Calculations on an O atom (bonded to 2 Ga and 1 Zn at 1.84 to 2.01 Å) (the higher in coupling of 2 such) in amorphous gallium zinc oxide with an atomic Ga:Zn ratio of 1:1 (quenched sample no. 8, free of defects) with HSE06 on r2SCAN geometries (remark: such values missed their lab check; a learned potential made the glass) yield a ¹⁷O quadrupolar coupling constant C_Q of 4.99 MHz.
Calculations on a defect pair of a vacancy on the silicon sublattice and a substitutional phosphorus impurity at the silicon site (V(Si)–P(Si)) in 3C-SiC (F-43m) (3C polytype, charge 0, Cs symmetry, atom: the defect's P, with 4 C as neighbours) with DFT (r2SCAN) (remark: the ground state's spin is unsure) yield a highest local vibrational mode (LVM) frequency with only this atom allowed to move of 528 cm-1, a middle principal Einstein frequency of the atom with the rest of the lattice held fixed of 512 cm-1 and an Einstein-oscillator wavenumber ν̃_E for one atom vibrating along its axis of smallest force constant in an otherwise rigid lattice of 480 cm-1.
With harmonic transition-state theory on r2SCAN+rVV10//rev-vdW-DF2, we obtain for the reaction Si3H8* → SiH3SiHSiH3* + H* on Si-terminated Mo3Si(110) precovered with 14.8 F per nm² (1.35 nm² cell) (remark: the same calculation in rev-vdW-DF2 missed its lab check on clean surfaces' barriers; the surface itself rearranges; counts from the reactant's rearranged layer; may include a further rebuilding of the surface) a log10(reaction probability per collision from the gas) at 300 °C, site blocking by the layer ignored of -10.4.
Calculations on the reaction Si3H8* → SiH3SiH2* + SiH3* on Si-terminated tetragonal MoSi2(112) precovered with 3.6 (Cp) per nm² (supercell area of 1.65 nm²) with harmonic transition-state theory on r2SCAN+rVV10//rev-vdW-DF2 (remark: the same calculation in rev-vdW-DF2 missed its lab check on clean surfaces' barriers; the layer rearranges into a higher form than its reference, and a lower one may exist; the barrier may be too high, as the path starts above the reactants' lowest state; the search may have missed a lower arrangement of the layer) yield a 300 °C reverse rate constant per site at unit coverages, log10(k/s⁻¹) of -1.9.
With r2SCAN ΔSCF on r2SCAN+rVV10 geometries, we obtain for a W atom (in Cl5W; bonded to 5 Cl, and to O of the surface) of reacted WCl6 (split into Cl5W (on Hf and O) and Cl (on Hf)) on HfO2(-111) (monoclinic, clean surface) (adsorbate coverage of 0.76 per nm²) (remark: not checked against measurements; other products may be lower; less sure, as electrons probably drifted into a level that the hole pulls down; less sure for a transition metal in a compound) a W 4f7/2 chemical shift referenced to the tungsten atom bonded to 6 Cl in the free WCl6 molecule of -2.10 eV and a screening contribution to the W 4f7/2 binding energy shift with respect to W bound to 6 Cl atoms in gaseous WCl6 of -1.28 eV.
With HSE06-D3(BJ)//r2SCAN+rVV10, we obtain for the ligand transfer F* + SiCl2(CH3)2 → Cl* + SiFCl(CH3)2, which hands Cl to a top Al atom (originally bonded to 5 F) on α-AlF3(11-20) slab (1.39 nm² supercell) (remark: not checked against measurements) a pre-reaction adsorption energy, negative for a bound state of -1.09 eV, an overall reaction energy, separated reactants to separated products of -0.19 eV, a final-state energy before desorption, relative to the separated reactants of -1.06 eV and a reaction energy of the product desorption step of 0.87 eV.
With HSE06-D3(BJ)//r2SCAN+rVV10, we obtain for the etch step Cl(g) → Cl (on the site's own Si), with the surface's Si-Si and Si-Si (the named bond) parted, and Si-Cl formed (the first reaction of Cl• near the Si-Si back bond of (*Si)2SiCl2; once the site has reacted with 1 Cl2) on Si(111), with one Cl on each top Si atom (1.15 nm² cell) (remark: not checked against measurements; an adsorbed atom starts beneath the surface; includes the strain of a crowded layer; its electronic state is in doubt; without the halogen atom's spin-orbit coupling) a reaction energy from the separated reactants to the product of -2.28 eV.
Calculations on Gd on Si's site in HfSiO4 (I41/amd) with hybrid DFT (HSE06) (remark: the carriers may be the host's own; a charge may not be stable; the host's gap may be too narrow; not checked against measurements; 4f levels left out) yield a triple donor level (2+/3+) above Ev of 0.36 eV and a triple donor level (2+/3+) below Ec of 6.88 eV.
Calculations on interstitial H in amorphous Sn-Zn oxide (Sn:Zn = 1:1) with DFT (r2SCAN) (remark: a learned potential made the glass; not checked against measurements; the RPA puts such levels lower in energy; some of its traps are shallow in r2SCAN, and may ionise in a larger cell) yield a sample-to-sample standard deviation of the +1/-1 charge-state transition level, between the ground-state sites of each charge of 0.20 eV.
Calculations on a defect pair of a substitutional silicon impurity at the yttrium site and a substitutional nitrogen impurity at the oxygen site (Si(Y)–N(O)) in bixbyite Y2O3 (charge 0, C1 symmetry, local vibrational mode: the 3rd highest of 4) with DFT (r2SCAN) (remark: its lab check passed, but had no case like this) yield a Δω_harm (¹⁴N → ¹⁵N at the defect N) of -0.6 cm-1, a harmonic vibrational frequency shift on substituting ³⁰Si for the defect's ²⁸Si of -7.2 cm-1 and a ¹⁶O → ¹⁸O isotope shift of the harmonic frequency for an O atom 1.72 Å from the defect Si atom of -16.4 cm-1.
Calculations on HF2⁻-induced splitting of SiH2(OH)-SnH3 (SiGeSn model cluster) at its Si–Sn bond under aqueous conditions (3 extra explicit H2O, [etchant] = 1 M, associative pathway) with ωB97M-V/SMD//B3LYP-D4 (remark: this method missed its lab check; rough, as its top isn't a saddle) yield a ΔE‡_elec(gas) contribution to ΔG‡ (25 °C) of -77.6 kJ mol⁻¹, a ΔΔG‡_solv (continuum model, 25 °C) of 60.5 kJ mol⁻¹, a zero-point energy contribution to the Gibbs free energy of activation at 25 °C of 9.9 kJ mol⁻¹, a thermal enthalpy contribution to the Gibbs free energy of activation at 25 °C of 3.0 kJ mol⁻¹ and an entropic component of the activation free energy (−TΔS, 25 °C) of 46.0 kJ mol⁻¹.
With hybrid DFT (HSE06), we obtain for interstitial hydrogen near the interface between SiO2 and Si(110) (site in a-SiO2 at 1.3 Å from interface no. 1, coordinated by 2 Si in the +1 state and by 1 Si in the -1 state) (remark: one site in one model; its rebonding leaves an atom further out short of a bond; its depth differs with its charge; this method missed its lab check) an energy of the +1/-1 charge transition level above the valence-band maximum of silicon of 0.83 eV, an energy from the +1/-1 defect level up to the conduction band minimum of silicon of 0.30 eV, a Fermi level above the amorphous SiO2 VBM at which charge states +1 and -1 have equal formation energy of 4.36 eV and a depth of the (+1/-1) defect level below the conduction band edge of amorphous SiO2 of 3.11 eV.
With DFT (r2SCAN), we obtain for a defect pair of a lithium interstitial defect and a substitutional magnesium impurity at the silicon site (Li(i)–Mg(Si)) in alpha-quartz SiO2 (P3221) (net spin moment: 1 μB for charge +2, 2 μB for charge +1, metastable defect configuration for charge +1) (remark: it has rearranged away from the named sites; the same atoms are lower as another defect; a lower electronic state was found; one charge would lose its carrier to a band; such energies were too low in their lab check) a vertical emission energy for radiative capture of an electron by the defect in charge state +2 of 2.68 eV and a vertical excitation energy from the VBM to the defect level, initial charge state +2 of 3.93 eV.
Calculations on an O atom (neighbours Ga at 1.87 Å (which has 4 O), Ga at 1.92 Å (4 O), In at 2.13 Å (4 O); 4.08 Å from the defect) at an O vacancy holding one H (charge 0; as H on metal; the missing O was bonded to 4 In; nearest metals In at 2.0 Å, In at 2.3 Å, In at 2.4 Å, Ga at 3.4 Å and Ga at 3.6 Å) in amorphous indium gallium oxide with an atomic In:Ga ratio of 1:2 with DFT (r2SCAN) (remark: a learned potential made the glass; it may ionize in a larger cell; this form is never the stable one in HSE06) yield a s-projected atomic spin population (PAW sphere) of 0.014 electrons and a np↑ − np↓ within the atomic PAW sphere of 0.023 electrons.
Calculations on the activated complex in the gas-phase protolytic reaction between HfF4 and HBr that yields HfBrF3 and HF (reaction path with 2S+1 = 1) with ωB97X-D3(BJ) yield a bond-breaking Hf···F distance of 2.09 Å, a Mayer bond order (MBO) of the Hf–F bond being broken of 0.57, a bond-breaking H···Br distance of 1.61 Å, a Mayer bond order (MBO) of the H–Br bond being broken of 0.60, a bond-forming Hf···Br distance of 2.80 Å and a forming-bond Hf-Br Mayer BO of 0.47.
Calculations on one H2O molecule in LaAlO3 (amorphous) (lowest-energy site in one cell, centered 2.26 Å from the nearest atom of the pristine glass, shortest contact H–O 1.44 Å) with PBE0-D3(BJ) on r2SCAN+rVV10 geometries (remark: not checked against measurements; a learned potential made the glass; for the intact gas, which may also react with the glass; a lower site may be missing) yield a binding energy of the dissolved species in the host (free gas as zero, negative if bound) of -0.64 eV.